First-principles data

crystal	space group	method	enthalpy of formation [eV/atom]
Ag2ZrF7	Cmcm	r2SCAN+rVV10	-2.6
tetragonal SrRhGa4Ge2	P4/mmm	r2SCAN	-0.5
quadruple perovskite calcium copper titanate	-	r2SCAN	-2.6
tetragonal Nb3Ru5B2	P4/mbm	r2SCAN	-0.5
niobium iron antimonide half-Heusler	-	r2SCANh	-0.1
ikunolite (Bi4S3)	R-3m	r2SCAN+rVV10	-0.3
tetragonal BaCu16Cd7Sn8S32	I-42m	r2SCANh	-0.6
orthorhombic Mg6Ni	Cmcm	r2SCAN	0.0